DFT results

AuOSc3 (space group #140), point defect Vac_{Au}×, 30-site supercell, all Δμ = 0 relative to the elemental phases | vdW-DF-cx (remark: doubtful: it includes the strain energy of another functional's geometry) | formation energy 4.24 eV
Mg2RhIn3 (space group Pmma), neutral Mg-on-In antisite (8-fold site), 24-atom cell, from the pure elements | PET-OMat-S (machine-learned potential) | formation energy -0.06 eV
La3P2S (space group #164), point defect P_{S}×, 54-site supercell, all Δμ = 0 relative to the elemental phases | DFT-LDA (remark: doubtful: it includes the strain energy of another functional's geometry) | formation energy 1.51 eV
InAl7PAs7 (space group Cm), neutral As vacancy (site 1 of 5), 32-atom cell, from the pure elements | DFT-LDA (remark: doubtful: it includes the strain energy of another functional's geometry) | formation energy 3.99 eV
AgO2Sr (space group #123), point defect H_{i}×, 32-site supercell, all Δμ = 0 relative to the elemental phases | MACE-MPA-0 (machine-learned potential) | formation energy -0.90 eV
MoTa2W4 (space group #8), point defect Vac_{W}× (site 1 of 4), 28-site supercell, all Δμ = 0 relative to the elemental phases | r2SCAN meta-GGA | formation energy 4.40 eV
BiPd6Ti (space group #123), point defect Vac_{Pd}× (next to 8 Pd and 4 Ti), 32-site supercell, all Δμ = 0 relative to the elemental phases | r2SCAN meta-GGA | formation energy 1.81 eV
AgIn3Zr5 (space group #193), point defect Vac_{Zr}× (14-fold site), 36-site supercell, all Δμ = 0 relative to the elemental phases | HSE06 hybrid DFT (remark: doubtful: it includes the strain energy of another functional's geometry) | formation energy 2.57 eV
Hf6TiC5N2 (space group Cm), neutral Hf vacancy (site 4 of 6), 42-atom cell, from the pure elements | TM (remark: doubtful: it includes the strain energy of another functional's geometry) | formation energy 9.40 eV
RhRuSnZn (space group #216), point defect Vac_{Sn}×, 32-site supercell, all Δμ = 0 relative to the elemental phases | optB86b-vdW (remark: doubtful: it includes the strain energy of another functional's geometry) | formation energy 4.00 eV
Ru6TaW (space group #123), point defect Vac_{Ta}×, 32-site supercell, all Δμ = 0 relative to the elemental phases | optB86b-vdW (remark: doubtful: it includes the strain energy of another functional's geometry) | formation energy 4.81 eV
Al4Ni3Pt (space group #139), point defect Ni_{Pt}×, 32-site supercell, all Δμ = 0 relative to the elemental phases | MACE-MPA-0 (machine-learned potential) | formation energy 0.78 eV
Ti3Ta2Ge3 (space group P63/mcm), neutral Ta vacancy, 32-atom cell, from the pure elements | HSE06 hybrid DFT (remark: doubtful: it includes the strain energy of another functional's geometry) | formation energy 1.61 eV
Ni2Si3V (space group #160), point defect Va_{Ni}× (next to 5 Si and 3 V), 24-site supercell, all Δμ = 0 relative to the elemental phases | r²SCAN+rVV10 | formation energy 1.64 eV
NpAu2Si2 (space group I4/mmm), neutral Si-on-Au antisite, 25-atom cell, from the pure elements | r2SCAN meta-GGA (remark: doubtful: it includes the strain energy of another functional's geometry) | formation energy 1.26 eV
AlAu2Pd5 (space group #139), point defect Vac_{Al}×, 32-site supercell, all Δμ = 0 relative to the elemental phases | GAM | formation energy 3.80 eV